Calculated properties

Crystal, Case, Functional, Remark, "S 2p3/2 binding energy (referenced to the vacuum level of the adsorbate-free surface, calibrated to one measured line) [eV]"
amorphous HfO2 with 6.7 OH per nm², "S atom (bonded to H and C, and to Hf of the surface) of intact adsorbed MeSH, coverage 0.84 per nm²", r²SCAN ΔSCF on r²SCAN+rVV10 geometries, "its lab check passed, but had no case like this; one small patch, and a learned potential made the glass", 168.47